First-principles data

Formula & Space group & Case & Theory & Remark & Result & observed \\
\hline
α-quartz O2Si & - & boron–boron complex (B(Si)–B(Si)), energetically preferred configuration in each charge state & r2SCAN & the pair may not be bound; not checked against measurements & lowest principal value of the elastic dipole (positive if it expands the crystal) (charge -2, Fermi level at the valence band top) -9.2 eV; middle principal value of the elastic dipole (positive if it expands the crystal) (charge -2, Fermi level at the valence band top) -7.3 eV; highest principal value of the elastic dipole (positive if it expands the crystal) (charge -2, Fermi level at the valence band top) -3.7 eV & - \\
cluster of 3 Mn atoms on a MoS2 monolayer & - & unreacted on the surface & rev-vdW-DF2 & the same calculation in r2SCAN+rVV10 missed its lab check; rests on an intact structure that is metastable against reacting with the surface; its magnetic state differs between methods & energy of the heaped or upright form less the flat-lying form 0.20 eV & - \\
rock-salt CTi & Fm-3m, #225 & - & optB88-vdW//rev-vdW-DF2 & not checked against measurements & formation energy -0.94 eV/atom & formation enthalpy -184.5 kJ/mol (298 K) \\
Si36O75H6 model of amorphous SiO2 with a 1:6 OH-to-Si ratio & - & reaction Si-O + HF → Si-F + H-O of one molecule with one Si-O bond, pre-reaction complex at a representative 1.62 Å Si–O bond, attacked Si coordinated by 4 O, leaving O by 2 Si at 131° to that bond & r2SCAN+rVV10 & the glass is a bond-switching model & distance from the attacked Si to the leaving O 1.62 Å; distance from the attacked Si to the molecule's F 2.75 Å; distance from the molecule's F to the transferred H 0.98 Å; distance from the leaving O to the transferred H 3.28 Å & - \\
intermetallic Pt13In9 & C2/m, #12 & relaxed using the r2SCAN functional, b the shortest axis and a the longest & HSE06 & - & mean Fermi velocity 6.17 ×10⁵ m/s & - \\
gas-phase reaction SiMe3F → SiMe3 + F & - & - & PBE0-D3(BJ) & - & bond dissociation enthalpy at 298 K 640.6 kJ/mol; reaction entropy at 298 K and 1 bar 143 J/(mol K) & - \\
LaF3 (bulk) & P-3c1 & etch reaction LaF3(s) + CO(g) → LaF3(CO)(g) & ωB97M-V//r2SCAN+rVV10 & only r2SCAN+rVV10 has a lab check's verdict & overall reaction energy per atom removed 4.41 eV & - \\
wurtzite ZnO doped with 50% Mg on the cation sites & - & film orientation (0001), -2% biaxial strain, single quasi-random Zn24Mg24O48 supercell, mono-domain & LDA & the same calculation in r2SCAN+rVV10 missed its lab check & piezoelectric constant d33,f of a clamped film (along its normal) 5.18 pm/V & - \\
Cu & Fm-3m, #225 & helium interstitial (He(i)), most stable position, referenced to gas-phase He & r2SCAN+rVV10 on rescaled r2SCAN geometries & not checked against measurements & solution energy (without zero-point energy) 4.26 eV; solution energy (with zero-point energy from r2SCAN) 4.35 eV & - \\
Al(CH3CH(CH3)O)Cl2* → AlCl2* + CH3CH(CH3)O* on the Al-terminated Al3Ti(110) surface & - & - & r2SCAN+rVV10//rev-vdW-DF2 & the same calculation in rev-vdW-DF2 missed its lab check & activation barrier from the adsorbed reactant 0.97 eV; energy of the transition state relative to the gas-phase reactant -1.85 eV & - \\
O on N's site in a stack of monoclinic HfO2(001) between TiN(111) electrodes & - & 0.8 Å from the electrode surface plane at interface 1, coordinated by 6 Ti, 6.3×10¹³ cm⁻² & LAK & one site in one model; the defect moves or rebonds away from this site; only its sign was checked against measurements & shift of the electron barrier (positive if the effective work function rises) 0.08 eV & - \\
h-BN & - & zinc interstitial (Zn(i)) & r2SCAN+rVV10 with HSE06 band edges & a lower state may be missing; such peaks were too low in GaN & emission peak if radiative (electron capture at charge +1) 2.05 eV & - \\
Cl/Si0.5Ge0.5(100)-(2×1) (two Cl per dimer, one on each atom) & - & reaction Cl* + Ge2H6 → H* + GeH2(GeH3)Cl, 1.22 nm² supercell & r2SCAN+rVV10 & one random arrangement of the alloy & Ge-Cl distance at the transition state (a bond that the reaction forms) 2.64 Å; H-Si distance at the transition state (a bond that the reaction forms) 1.58 Å; Cl-Si distance at the transition state (a bond that the reaction breaks) 2.36 Å; Ge-H distance at the transition state (a bond that the reaction breaks) 1.95 Å; lower bound on the transition state's imaginary frequency 190 cm-1; zero-point correction to the transition-state energy (relative to the separated reactants) 0.00 eV & - \\
one extra Co atom in 7% F fluorosilicate glass (SiOF) & - & charge state +1, E_F at midgap, averaged over the lowest-energy site of each cell & PBEsol on r2SCAN geometries & not checked against measurements; the glass is a bond-switching model & solution energy (against bulk Co) 3.63 eV; solution energy (against a free Co atom) -2.19 eV & - \\
monoclinic HfO2 & P21/c & C on O's site next to S on O's site, charge +4, at a 3-fold site of O, C1 symmetry, local vibrational mode: the highest of 3, mainly a stretch of O-C & r2SCAN & - & share of the mode's kinetic energy (on the defect's C) 0.61; share of the mode's kinetic energy (on an O 1.30 Å from the defect's C) 0.35; share of the mode's kinetic energy (on an O 1.34 Å from the defect's C) 0.03 & - \\
a-InGaZnO (In:Ga:Zn = 1:3:2) & - & interstitial H (charge 0; as H on metal; nearest metals In at 2.2 Å, Ga at 2.7 Å, Ga at 2.9 Å, Zn at 3.0 Å and Zn at 3.0 Å) & HSE06 on r2SCAN geometries & not checked against measurements; a learned potential made the glass; this form is never the stable one in HSE06 & standard deviation of the whole ESR pattern from In, Ga and H hyperfine splittings 41.0 mT; standard deviation of the whole ESR pattern from In, Ga and H hyperfine splittings (without the nucleus that adds most) 22.5 mT; participation ratio of the spin (as a share of a cell of about 170 atoms) 0.018 & - \\
wurtzite AlN & - & iron interstitial (Fe(i)), charge state +2, free-carrier scattering neglected, defect concentration 1 × 10²⁰ cm⁻³, T = 300 K, RTA & HSE06 (partly with r2SCAN force constants) + T-matrix and Boltzmann transport & the same calculation in r2SCAN missed its lab check on dopants that give free carriers; the defect's scattering is probably a little low & phonon frequency (below which 50% of the heat is carried) 3.5 THz; phonon mean free path (below which 50% of the heat is carried) 410 nm & - \\
clean Mo(110) surface & - & Al atom (bonded to 4 Mo of the surface) of the adsorbed product of the step AlMe* → Al* + Me* (earlier: AlMe3 monomer dissociates at its bond to Me, then the fragment gives Me to the face), adsorbate coverage of 0.89 per nm² & PBEsol ΔSCF on r2SCAN+rVV10 geometries & its lab check passed, but had no case like this; its calibration, in a metal, may not carry over; the product may have lower forms & core-level Al 2p3/2 binding energy (from the Fermi level, calibrated to one measured line) 71.96 eV & - \\
amorphous Ga-Zn-O with Ga:Zn = 1:2 & - & O atom (bonded to 4 Zn; 3.96 Å from the defect) at interstitial H (charge +1; as a hydroxyl; nearest metals Zn at 2.5 Å, Zn at 2.5 Å, Zn at 2.7 Å, Zn at 2.9 Å and Zn at 3.2 Å) & r2SCAN & not checked against measurements; a learned potential made the glass; includes a lasting rearrangement of the glass; without the cell's charged background, about 0.2 eV higher per unit of positive charge; with the core hole its sign may differ & initial-state O 1s binding-energy shift (relative to its element's mean in the defect-free film) -0.21 eV; initial-state O 1s binding-energy shift (relative to the same atom without the defect) -0.04 eV & - \\
the aqueous cleavage of the Si-O bond of Si(OH)3-OSi(OH)3 (a cluster model of SiO2) by HF with H3O⁺ & - & 3 further explicit waters, etchant at 1 mol/L, its parts already together, associative path & r2SCAN-D4/SMD//B3LYP-D4 & this method missed its lab check & Gibbs energy of the reactant complex relative to the separated reactants (25 °C) 10.4 kJ/mol; Gibbs energy of the first transition state relative to the separated reactants (Si-F forms and 2 H transfers, 25 °C) 52.3 kJ/mol; Gibbs energy of the first intermediate relative to the separated reactants (adduct, 25 °C) 12.1 kJ/mol; Gibbs energy of the second transition state relative to the separated reactants (2 H transfers, 25 °C) 29.5 kJ/mol; Gibbs energy of the second intermediate relative to the separated reactants (adduct, 25 °C) 22.1 kJ/mol; Gibbs energy of the third transition state relative to the separated reactants (H transfer, 25 °C) 29.8 kJ/mol & - \\
formation of SiH3SiH2SiH2* and HI* from Si3H8* and I* on the silicon-terminated TiSi(210) surface (indexed with b < c < a) & - & - & harmonic transition-state theory on r2SCAN+rVV10//rev-vdW-DF2 & the same calculation in rev-vdW-DF2 missed its lab check on barriers; an adsorbate has partly split & log10 of the forward rate constant in s⁻¹ (200 °C, per site at unit coverages) 0.6; log10 of the forward rate constant in s⁻¹ (300 °C, per site at unit coverages) 2.7; log10 of the forward rate constant in s⁻¹ (400 °C, per site at unit coverages) 4.3; log10 of the backward rate constant in s⁻¹ (300 °C, per site at unit coverages) 9.7 & - \\
reaction [Ti(OH)4(H2O)2] + C2H5NO2 ⇌ [Ti(C2H4NO2)(OH)3(H2O)] + 2 H2O in aqueous solution & - & ligand, in any protonation state: acetohydroxamate & DLPNO-CCSD(T)/CBS//B3LYP-D4 plus ωB97M-V/SMD solvation with no outer waters & not checked against measurements, and ωB97M-V/SMD's mean absolute error on binding constants is 8.1 log units & log10 of the equilibrium constant at 25 °C 12.5 & - \\
(31-40)[0001] Σ13 symmetric tilt GB in AlB2-structured TiB2 & - & - & r2SCAN & - & radius of the largest interstitial hole, to the nearest nucleus 1.78 Å & - \\
aluminum-doped tetragonal HfO2 (space group P42/nmc) with Al on 12.5% of its cation sites and compensating vacancies on 3.12% of its O sites & - & lattice-matched to the polar phase's (001) plane under 0% biaxial strain, own minimum-energy orientation, cation disorder from a single Hf28Al4O62 SQS & r2SCAN+rVV10 & the tetragonal cell is distorted, and is tetragonal only on average & mean Bader charge of Al 2.58 e; mean Bader charge of Hf 2.73 e; mean Bader charge of O -1.40 e & - \\